Simulation summary

## Li2 Na1 Sb1 (space group Fm-3m), (110)-oriented surface, 7.2 Å film
r²SCAN+rVV10 results
IP: 4.03 eV

## Cr1 F6 Rb1 (space group R-3), (11-20)-oriented surface, 3.8 Å film
rMS-RPBEl results
IP: 7.55 eV